DFT results

At the PBEsol+D3(BJ) level, InN (+2.4% uniaxial strain parallel to [0001]) shows a strain-induced change in total energy of 4.688 meV/atom and an axial stress under uniaxial loading (tensile positive) of 4.348 GPa.
According to WC, scheelite-type NaReO<sub>4</sub> (biaxially strained by +2.4% in the (001) plane) has a strain-induced change in total energy of 2.228 meV/atom and a mean in-plane normal stress in the tension-positive convention of 1.072 GPa.
According to GFN1-xTB (tight binding), anatase TiO<sub>2</sub> (biaxially strained by -2% in the (001) plane) has a strain-induced change in total energy of 5.577 meV/atom and a mean in-plane normal stress in the tension-positive convention of -4.365 GPa.
According to DFT (LDA), Al<sub>4</sub>Se<sub>3</sub>S (P3m1, No. 156) (biaxially strained by -0.5% in the (0001) plane) has a strain-induced change in total energy of 0.475 meV/atom and a mean in-plane normal stress in the tension-positive convention of -0.622 GPa.
At the CHGNet 0.3.0 (machine-learned potential) level, Pb<sub>2</sub>SnSeTe<sub>2</sub> (Imm2, No. 44) (biaxially strained by +0.8% in the (010) plane) shows a strain-induced change in total energy of 0.290 meV/atom and a mean in-plane normal stress in the tension-positive convention of 0.165 GPa.
At the DFT (PBE) level, GaAs (+1.6% uniaxial deformation along [110], cell otherwise fixed) shows a strain-induced change in total energy of 2.165 meV/atom and an axial stress under uniaxial loading (tensile positive) of 1.773 GPa.
According to DFT (PBE), BaCaCd<sub>4</sub>Sb<sub>4</sub> (P2/m, No. 10) (+4.5% uniaxial deformation along [010], cell otherwise fixed) has a strain-induced change in total energy of 12.69 meV/atom and an axial stress under uniaxial loading (tensile positive) of 2.756 GPa.
At the SevenNet-0 (machine-learned potential) level, WMoO6 (Pc) (+3.6% shear strain between [001] and [010]) shows a strain-induced change in total energy of 1.956 meV/atom and a shearing stress of 1.367 GPa.
At the SevenNet-0 (machine-learned potential) level, HfTi6N7 (C2/m) (-2.4% uniaxial strain along [001], other dimensions held) shows a strain-induced change in total energy of 7.129 meV/atom and an axial stress under uniaxial loading (tensile positive) of -9.701 GPa.
At the DFT (r2SCAN) level, La4LuSc3O12 (P-1) (+4.5% shear strain between [010] and [100]) shows a strain-induced change in total energy of 7.043 meV/atom and a shearing stress of 3.652 GPa.
According to DFT (PBEsol), SrLaGaO4 (I4mm) (+2% uniaxial strain along [110], other dimensions held) has a strain-induced change in total energy of 3.487 meV/atom and an axial stress under uniaxial loading (tensile positive) of 4.477 GPa.
At the SevenNet-l3i5 (machine-learned potential) level, K2SnBr6 (P21/c) (-0.5% biaxial strain in the (001) plane) (remark: doubtful: it relaxed to a cell whose proportions differ from the given one's by over 8%) shows a strain-induced change in total energy of 0.036 meV/atom and a mean in-plane normal stress in the tension-positive convention of -0.027 GPa.
At the PET-OMat-S (machine-learned potential) level, Ni<sub>2</sub>AgSn (Fm-3m, No. 225) (biaxially strained by +3.6% in the (110) plane) shows a strain-induced change in total energy of 20.64 meV/atom and a mean in-plane normal stress in the tension-positive convention of 5.665 GPa.
At the PET-MAD-S 1.6 (machine-learned potential) level, MgGa2GeN4 (Pmm2) (+1% biaxial strain in the (001) plane) shows a strain-induced change in total energy of 1.654 meV/atom and a mean in-plane normal stress in the tension-positive convention of 2.238 GPa.
According to SevenNet-l3i5 (machine-learned potential), LuFe<sub>6</sub>Ge<sub>3</sub>Si<sub>3</sub> (P-6m2, No. 187) (+0.8% uniaxial strain parallel to [0001]) has a strain-induced change in total energy of 0.894 meV/atom and an axial stress under uniaxial loading (tensile positive) of 2.702 GPa.
According to DFT (PBEsol), CuInF<sub>4</sub> (C2/m, No. 12) (biaxially strained by -1.6% in the (001) plane) has a strain-induced change in total energy of 1.581 meV/atom and a mean in-plane normal stress in the tension-positive convention of -0.972 GPa.